DFT results

r²SCAN gives Sn2Ti6N in P-3m1 a volume per atom of 16 Å^3/atom. r²SCAN predicts that Zn3NiNb2 in P63/mmc has a volume per atom of 14 Å^3/atom.